a shorted capacitor of polar (Pca21) HfO2 (001) between Si-ended WSi2(001) electrodes, 8 cation planes thick, tetragonal WSi2 strained to fit the film, abrupt single-domain model, polarization counted from cubic fluorite, polarized from bottom to top, with one O moved from the film's outermost layer into the electrode at the bottom interface, one per 52 Å², neutral cell | LDA on r2SCAN+rVV10 geometries (remark: the same calculation in r2SCAN+rVV10 missed its lab check) | E(O moved into electrode) − E(O on its original site) 3.49 eV